DFT results

DFT-r2SCAN predicts that a freestanding 0.72-nm-thick (0001)-oriented thin film of TaN (tantalum nitride) in #187 (5 atomic layers, both faces Ta-terminated, with 6.7 H atoms/nm² adsorbed in an ordered layer on the top face) (remark: magnetic here, unlike the bulk, perhaps spuriously; not relaxed again in its lowest spin state) has an adsorbate height h_H measured from the film's topmost atom of 1.00 Å and a smallest H adatom–Ta nearest-neighbour separation of 1.98 Å.